Computed values

crystal & case & functional & remark & electric quadrupole coupling constant C_Q of the O-17 nucleus [MHz] \\
\hline
amorphous InGaZnO4 & O atom (bonded to 2 Ga and 1 Zn; 3.89 Å from the defect) at an O vacancy (charge 0; the missing O was bonded to 2 Ga and 2 Zn; nearest metals Ga at 1.4 Å, Zn at 1.6 Å, Zn at 2.3 Å, Ga at 2.4 Å and Zn at 3.5 Å) & HSE06 on r2SCAN geometries & such values missed their lab check; a learned potential made the glass & 4.61 \\